crystal, symmetry, case, method, remark, result
alpha-quartz SiO2, P3221, "substitutional gallium impurity at the silicon site (Ga_Si), charge +1, spin 1, about C1 symmetry, nucleus: O with 1 Si at 1.69 Å and 1 Ga at 1.93 Å, with the most spin, mean of 2 alike", r2SCAN on HSE06 geometries, "HSE06, which gave the structure, may spread the hole too far", eQV_zz/h at the ¹⁷O nucleus -9.22 MHz; atomic spin population (Voronoi partitioning) 0.647 electrons
baddeleyite-type HfO2, -, "hydrogen interstitial defect neighboring a substitutional nitrogen impurity at the oxygen site (H_i–N_O), charge +1, spin 1/2, on the O site with 3 Hf at a mean 2.08 Å, about C1 symmetry, nucleus: O with 3 Hf at 2.05 to 2.16 Å, 2.5 Å from the atom with the most spin", DFT-HSE06, "this charge is never the stable one; the sign means little, as η is near 1", eQV_zz/h at the ¹⁷O nucleus 0.96 MHz; asymmetry of the EFG tensor 0.93